Simulation summary

r2SCAN+rVV10 predicts that Mo(NMe2)4 adsorbed on bare Cu(111) (undissociated, 0.67 molecules/nm²) has a minimum Mo-Cu distance between adsorbate Mo and surface Cu of 2.71 Å, a minimum N-Cu distance between adsorbate N and surface Cu of 2.05 Å, a largest Mo-N bond length change, adsorbed minus free molecule of 0.254 Å, a largest C-N bond length change, adsorbed minus free molecule of 0.014 Å and a largest C-H bond length change, adsorbed minus free molecule of -0.012 Å.
ωB97M-V/SMD//B3LYP-D4 gives the second intermediate in the aqueous cleavage of the Si-Si bond of SiH2(OH)-SiH2OH (a cluster model of silicon) by HF2⁻ (3 further explicit waters, etchant at 1 mol/L, associative path; at this point: with the bond broken and a new group on the center) a net atomic charge of the silicon centre from intrinsic atomic orbitals of 1.43 e, an IAO charge on the leaving Si of 0.25 e and a Wiberg bond index of the newly formed Si–F bond of 0.60.
r2SCAN ΔSCF on r2SCAN+rVV10 geometries predicts that a surface Ni atom (bonded to H and 4 Si, and to Ge of the adsorbate; 0.3 Å above the adsorbate-free surface's top heavy atom) beside intact adsorbed GeH4 on bare NiSi(010), in the setting Pnma, whose b is the shortest axis (coverage 0.89 per nm²) (remark: its lab check passed, but had no case like this; the thin slab distorts; the surface is metastable, as it has a lower form; partly dissociated, with a bond stretched by over 18%; its calibration, in a metal, may not carry over; at best metastable, as a reacted form is lower) has an E_B(Ni 2p3/2) (E_F = 0, calibrated to one experimental line) of 853.52 eV.
rev-vdW-DF2 gives the reaction PtSi(s) + Pt(CH3)3Cp(g) → Pt2Si(s) + 9/2 C(s) + 7/2 CH4(g) (remark: this method missed its lab check, putting depositions too far uphill) a ΔE_el for the reaction of -5.64 eV, a Gibbs free energy of reaction at 200 °C and 1 bar partial pressure of each gas of -6.93 eV, a Gibbs free energy of reaction at 300 °C and 1 bar partial pressure of each gas of -7.18 eV and a Gibbs free energy of reaction at 400 °C and 1 bar partial pressure of each gas of -7.41 eV.
ωB97M-V//ωB97X-D3(BJ) predicts that the gas-phase ion-pair dissociation e⁻ + RuF2(CO)4 → RuF(CO)4⁺ + F⁻ + e⁻ (remark: not checked against measurements) has a thermochemical onset at 0 K of 8.11 eV.
HSE gives the Ge–vacancy complex (GeGa–VGa) in wurtzite gallium nitride (charge +1, spin 3/2, about C1 symmetry, nucleus: Ga with 4 N at 1.93 to 1.94 Å, 1.93 Å from the atom with the most spin) (remark: the ground state is unsure; the isotropic part lacks core polarization) an A_iso(⁶⁹Ga) of -35.2 MHz and an axial hyperfine coupling constant b of ⁶⁹Ga (with A∥ = a + 2b) of -0.39 MHz.
optB88-vdW//rev-vdW-DF2 predicts that NH2 on EtCp-precovered Ru(0001) (1.3 EtCp/nm²) (A = 1.59 nm²) (remark: the same calculation in rev-vdW-DF2 missed its lab check on clean surfaces) has an E_form using NH3 gas and H2 gas as references of -0.63 eV.
transition-state theory on ωB97M-V//r2SCAN+rVV10 predicts that the reaction Hf(OtBu)4 → Hf(OtBu)3* + OtBu* (Hf(OtBu)4 = tetrakis(tert-butoxo)hafnium) on amorphous Al2O3 with 7.2 OH per nm² (2.22 nm² cell, gas at 10 Pa) (remark: r2SCAN+rVV10 missed its lab check on sticking probabilities; includes a surface proton's move; one patch of a glass that a learned potential made; other bonds change too; the product can fall back, so it assumes a further step that takes 1 s; the saddle may be that of another motion; the slab has a lower form; with estimated vibrations) has a log10(net TOF / s⁻¹) at 150 °C, without competing reactions of -1.3, a log10(net TOF / s⁻¹) at 250 °C, without competing reactions of -0.8, a log10(net TOF / s⁻¹) at 350 °C, without competing reactions of -2.9 and a log10(net TOF / s⁻¹) at 450 °C, without competing reactions of -5.2.